First-principles data

bare rutile SnO2(110), etch step CCl4(g) → CCl3 (near the surface, with no covalent bond to it) + Cl (on 1 Sn), where the CCl3 is held as a cation (CCl4 breaking its C-Cl bond), 1.29 nm² cell | r2SCAN+rVV10 (remark: sensitive to the slab's thickness) | chlorine–carbon separation in the transition state for the bond that breaks: 2.67 Å